First-principles data

Task: estimate the r²SCAN+rVV10 result for InCd₃Cu₈GdGe₃Te₄Se₁₂ (Pm).
Answer: crystallographic density Dx 5.97 g/cc, energy relative to competing phases 58 meV atom⁻¹ and cohesive energy Ec 3.52 eV/atom

Task: estimate the r2SCAN result for Al₈ZrC₇ (R3̄m).
Answer: surface energy of the most stable facet and termination 1.23 J/m^2 and Φ (lowest-energy face, lowest-energy termination) 4.11 eV

Q: What does r2SCAN give for GaBe₂CuSe₄ (I4̄)?
A: The bulk modulus K is 75 GPa.

Q: What does r2SCAN give for Y₄N₂Te₃ (Pnnm) (temperature: 300)?
A: The c-axis phonon thermal conductivity κph at room temperature (Boltzmann transport equation, r²SCAN meta-GGA) is 3.78 W/(m·K).

Task: estimate the r²SCAN+rVV10 result for ScLa₃Sb₅ (P6₃/mcm).
Answer: theoretical band gap 0.00 eV

Task: estimate the G0W0 from r²SCAN result for ZrCs₆TeF₈ (Fm3̄m).
Answer: theoretical G0W0 band gap 4.30 eV

Task: estimate the r2SCAN result for the (114) surface of LiAu7 (I4/mmm).
Answer: surface energy per unit area 0.88 J/m^2

Q: What does r²SCAN+rVV10 give for vanadium dioxide (P2₁/c)?
A: The E_form is -2.65 eV/atom.
As measured, it has a formation enthalpy of -1427.2 kJ/mol for V2O4 (alpha, 298 K).

Task: estimate the r2SCAN result for Al₄PdAg₄SrSi₄O₁₈ (I4₁/amd).
Answer: E_form -2.30 eV/atom

Q: What does r²SCAN+U+rVV10 give for Cu2Si2O5 (I212121)?
A: The E_form is -2.15 eV/atom.

Q: What does the study of a defect (r²SCAN, against HSE06's band edges) give for the H interstitial in aluminum thiophosphate (I4̄)?
A: The defect formation enthalpy at mid-gap EF under the growth conditions most favourable to the defect is 1.38 eV.

Q: What does r²SCAN+U give for MoMnCa₂O₆ (P2₁/c)?
A: The max. atomic moment is 4.13 μB, the saturation magnetization is 0.00 T and the energy of the lowest non-ferromagnetic order relative to the ferromagnetic state is -10 meV per magnetic atom.

Task: estimate the r²SCAN+rVV10 result for In₃Au₇Pd₈ (Amm2).
Answer: crystallographic density Dx 14.46 g/cc, energy relative to competing phases 2 meV atom⁻¹, cohesive energy Ec 4.22 eV/atom and DOS at the Fermi level 0.20 per eV per atom

Task: estimate the r²SCAN+rVV10 result for Nb₇GaS₁₆ (P1) (spin-paired calculation).
Answer: E_form -1.09 eV/atom

Task: estimate the HSE06 result for MgNiO2 (P4/m).
Answer: static εr 10.7

Q: What does r²SCAN+D4 give for a (0001)-oriented surface of bismuth telluride (P3̄c1)?
A: The valence band maximum below the vacuum level is 5.46 eV.
Measurements on Bi2Te3 (R-3m) find an ionisation energy of 5.3 eV (photoemission threshold).

Q: What does r²SCAN+rVV10 give for a (123)-oriented surface of scheelite-type silver perrhenate?
A: The surface energy per unit area is 0.45 J/m^2.

Q: What does r²SCAN+U give for ZrCu₁₆La₇O₃₂ (P1)?
A: The bulk modulus K is 160 GPa.

Q: What does r²SCAN+U give for V₉TiO₂₅ (P2₁/m) (remark: the magnetic order is undecided)?
A: The max. atomic moment is 0.76 μB, the saturation magnetization is 0.03 T and the energy of the lowest non-ferromagnetic order relative to the ferromagnetic state is 0.0 meV per magnetic atom.

Task: estimate the r2SCAN result for Ta₂TlS₄ (P2₁/m).
Answer: E_form -1.06 eV/atom

Task: estimate the r2SCAN result for Co₄MnHf (F4̄3m) (elements: metals).
Answer: minimum site-exchange energy of two unlike atoms 0.68 eV

Q: What does r²SCAN+U ΔSCF, scaled to measurement give for ordered CsBa₀.₅Sr₀.₅H₃ (P2₁/c)?
A: The est. first 4f-to-5d transition energy of Ce(III) in absorption is 2.34 eV.

Task: estimate the HSE06+D3 result for CuInF6 (R-3).
Answer: theoretical band gap 4.06 eV

Task: estimate the r2SCAN result for Ru₃Nb₂Ge₂ (R3m).
Answer: volume per atom 15.8 A^3/atom